Crystal  System  Theory  Remark  Lowest Hirshfeld spin population on one C atom  Highest Hirshfeld spin population on one C atom
gaseous 1-C4F8⁺  doublet, cation of: octafluoro-1-butene  ωB97X-D3(BJ)  -  0.01  0.39
gaseous C6F6⁻  doublet, anion of: hexafluorobenzene  ωB97X-D3(BJ)  -  0.07  0.24
gaseous CF2=C=CF2⁺  doublet, cation of: tetrafluoroallene  ωB97X-D3(BJ)  -  0.07  0.78
gaseous C2F6⁻  doublet, much stretched, anion of: hexafluoroethane  ωB97X-D3(BJ)  the ion is at best metastable  0.07  0.51